Computed values

AgCu2NbSe4 in P-42m, Mg on Cu's site; r²SCAN+rVV10 with HSE06 band edges; transition level above valence band (+1/0): 1.38 eV; transition level below conduction band (+1/0): 0.64 eV
zinc oxide ZnO, Zn-site vacancy next to N incorporated on the O sublattice; HSE06 (remark: N_O–v_Zn can rearrange into a lower defect); transition level above valence band (+1/-2): 1.83 eV; transition level below conduction band (+1/-2): 0.70 eV
scandium gallium nitride ScGa₃N₄ in Cm, Ga antisite on the Sc site; r²SCAN with HSE06 band edges (remark: Its formation energy is below zero at every Fermi level, so either the crystal takes up this defect in bulk, or a competing phase that would limit it isn't listed); transition level above valence band (+1/0): 0.14 eV; transition level below conduction band (+1/0): 3.25 eV
bixbyite In2O3 in Ia-3, interstitial F; PBE0 (remark: F_i(+1) can rearrange into a lower defect; F_i can rearrange into a lower defect); transition level above valence band (+1/0): 0.61 eV
aluminum nitride AlN, interstitial H atom next to Ca incorporated on the Al sublattice; r²SCAN; transition level above valence band (+1/0): 0.04 eV; transition level above valence band (0/-2): 3.55 eV
wurtz-kesterite ZnAg₂SiS₄, Fe incorporated on the Zn sublattice; HSE06; transition level above valence band (+1/0): 0.28 eV; transition level below conduction band (+1/0): 2.67 eV; transition level above valence band (0/-1): 2.87 eV; transition level below conduction band (0/-1): 0.09 eV
α-YSF in P4/nmm, interstitial Y; HSE06 (remark: further charges may be stable); transition level above valence band (+3/+2): 2.07 eV; transition level below conduction band (+3/+2): 0.21 eV; transition level above valence band (+2/+1): 2.19 eV; transition level below conduction band (+2/+1): 0.09 eV; transition level above valence band (+1/0): 2.26 eV; transition level below conduction band (+1/0): 0.02 eV
α-Al₂O₃, interstitial Cu atom next to Mg incorporated on the Al sublattice; HSE06 (remark: Mg_Al–Cu_i can rearrange into a lower defect); transition level above valence band (+1/0): 3.26 eV; transition level below conduction band (+1/0): 4.84 eV
strontium tin fluoride SrSnF₆ in Fm3̄m, F-site vacancy; DD-RSH-CAM; transition level above valence band (+1/0): 9.25 eV; transition level below conduction band (+1/0): 4.39 eV; transition level above valence band (0/-1): 10.51 eV; transition level below conduction band (0/-1): 3.12 eV
monoclinic ZrO₂ in P2₁/c, N incorporated on the O sublattice next to Ge incorporated on the Zr sublattice; PBE0; transition level above valence band (+4/+3): 1.42 eV; transition level above valence band (+3/+1): 2.49 eV; transition level above valence band (+1/-1): 2.57 eV; transition level above valence band (-1/-3): 4.60 eV
MgSi2B12 in Pnma, Al on Si's site, site 4c at 0.08 0.25 0.87; HSE06; transition level above valence band (+1/0): 0.42 eV; transition level below conduction band (+1/0): 2.22 eV; transition level above valence band (0/-1): 1.09 eV; transition level below conduction band (0/-1): 1.54 eV
C9H21P in P-1, H vacancy, site 2i at 0.21 0.45 0.49; r²SCAN+rVV10 with HSE06 band edges; transition level above valence band (+1/0): 0.73 eV; transition level below conduction band (+1/0): 4.88 eV; transition level above valence band (0/-1): 3.89 eV; transition level below conduction band (0/-1): 1.73 eV